First-principles data

Crystal & Symmetry & System & Functional & Remark & Result & experiment \\
\hline
Sn$_{2}$VSe$_{6}$ & P-3m1, #164 & - & rev-vdW-DF2 & - & density of states N(E) averaged over approximately E$_{F}$ ± 0.2 eV 0.373 states/eV per atom; spin polarization P close to the Fermi level 68.16 %; largest local magnetic moment (spin contribution) 1.406 μ_B & - \\
Fe2CoNi2 & R-3m & +1.5% biaxial strain in the (0001) plane, other dimensions held & MACE-MPA-0 (machine-learned potential) & - & ΔE vs. the undeformed cell 6.476 meV atom⁻¹; direction-averaged in-plane stress σ$_{ip}$ (positive for tension) 5.802 GPa & - \\
HfPbO$_{2}$S & P4/mmm, #123 & pressure: 3 GPa & DFT-PBE & - & V/N 17.4 Å^3/atom & - \\
orthorhombic Br2Cs4FH & Cmmm & -3.6% equibiaxial strain in (010) & CHGNet 0.3.0+D3(BJ) (machine-learned potential) & - & ΔE vs. the undeformed cell 9.230 meV atom⁻¹; direction-averaged in-plane stress σ$_{ip}$ (positive for tension) -1.228 GPa & - \\
Al2SnO5 & Pnma & - & DFT-PBE & - & conduction-band effective mass 0.36 m_0 & - \\
LaLiCs$_{2}$F$_{6}$ & Fm-3m, #225 & - & DFT (LDA) & - & formation energy -3.49 eV atom⁻¹ & - \\
ScBN$_{2}$ & P4/mmm, #123 & - & PET-OMAD-S (machine-learned potential) & - & K$_{0}$ 233 GPa & - \\
ordered Ge$_{0.875}$Si$_{0.125}$ & R3, #146 & - & DFT (LDA) & - & V/N 20.0 Å^3/atom & - \\
FeB-type HfSi & - & (100)-plane biaxial strain: +2.4%, cell clamped out of plane & PET-OMat-S (machine-learned potential) & - & ΔE vs. the undeformed cell 20.71 meV atom⁻¹; direction-averaged in-plane stress σ$_{ip}$ (positive for tension) 7.631 GPa & - \\
ordered In$_{0.5}$Al$_{0.5}$P$_{0.25}$Sb$_{0.75}$ & R3m, #160 & - & PET-OMAD-S (machine-learned potential) & - & lowest optical-branch frequency at the BZ center (negative for an imaginary mode) 28.86 1/cm & - \\
ordered PbSn$_{2}$S$_{1.5}$Se$_{1.5}$ & P2/m, #10 & (001) biaxial strain, ε = +1.6% & DFT-PBEsol & - & maximum distance from Sn to its first-shell neighbors 2.949 Å; lattice strain Δd/d$_{0}$ of the (001) planes -1.723 % & - \\
ordered Mo$_{0.5}$W$_{0.5}$Te$_{2}$ & P-6m2, #187 & - & DFT-PBE & - & conduction-band effective mass 0.51 m_0 & - \\
ordered NbWS$_{3.5}$Se$_{0.5}$ & Pm, #6 & -3.6% axial strain along [100] at fixed cross-section & DFT (LDA) & doubtful & density of states N(E) averaged over approximately E$_{F}$ ± 0.4 eV 0.455 states/eV per atom & - \\
MnTe & P6$_{3}$/mmc, #194 & - & DFT-r2SCAN & - & calculated band gap 0.21 eV & optical gap = 1.3 eV (NiAs type, approximate value) \\
AsGa$_{2}$AlN$_{4}$ & P-4m2, #115 & pressure: 9 GPa & DFT-PBEsol & - & volume change -4.878 % & - \\
Mo$_{2}$Si$_{3}$C$_{5}$ & P3m1, #156 & - & revTPSS & - & calculated band gap 0.00 eV & - \\